DFT results

Er₂SbSe (space group R3̄m) was studied in r2SCAN (remark: doubtful: the cells may be in different spin or electronic states, so their differences needn't come from the stated change), where its volume equals 27.9 Å³/atom.

Within r2SCAN, Sr₄CdInSi₂ (space group Pmm2) (periodic 2/2 multilayer) is found to have a density of 4.113 g/cm³, a mean distance to the nearest neighbour of 3.064 Å, a lattice constant a of 4.490 Å, a lattice constant b of 4.763 Å, a lattice constant c of 23.93 Å and a mean distance from In to its 2 nearest neighbours of 2.773 Å.

Within r²SCAN-L, Zr₂NbVC₂N₂ (space group Pmm2) (periodic 1/1 multilayer) is found to have a density of states within about 0.4 eV of the Fermi level of 0.423 states/eV per atom.

Hf3N (space group R-3c) was studied in SevenNet-l3i5 (machine-learned potential), where its volume equals 17.4 Å³/atom.

AgLaPdPtAl₂ (space group P2/m) (periodic 1/1 multilayer) was studied in SevenNet-l3i5 (machine-learned potential), where its shear modulus (Hill average) equals 24.49 GPa, its Young's modulus (Hill average) equals 67.91 GPa, its Poisson's ratio (Hill average) equals 0.387, its longitudinal speed of sound in a polycrystal equals 3.959 km/s, its transverse speed of sound in a polycrystal equals 1.703 km/s and its elastic Debye temperature equals 212.0 K.

Within PET-OMAD-S (machine-learned potential), HfTiZnN (space group P2/c) (2 + 2 superlattice) is found to have a volume of 13.8 Å³/atom.

Within PBEsol+SOC, KAgBr2 (space group P4/mmm) (1 + 1 superlattice) is found to have a hole mass (harmonic mean over directions) of 0.669 m_e.

Within TM, Nb₆InSn (space group Pm3̄) (periodic 1/1 multilayer) (remark: doubtful: the average over energy may be far from the value at the Fermi level itself, and can even change the other way) is found to have a density of states within about 0.4 eV of the Fermi level of 1.249 states/eV per atom.

Within r2SCAN, Ti₂Co₄CuRh (space group P4/mmm) (periodic 1/1 multilayer) (remark: doubtful) is found to have an energy of formation of -0.28 eV/atom.

MoSi2-type Ti2Zn (space group I4/mmm) was studied in PBEsol, where its energy of formation equals -0.16 eV/atom.

Within PET-OMat-S (machine-learned potential), Pd2AlGa (space group P4/mmm) (2 + 2 superlattice) is found to have an energy of formation of -0.71 eV/atom.

SrNiSnGe2 (space group I4mm) was studied in PET-OMat-S (machine-learned potential), where its bulk modulus equals 66 GPa.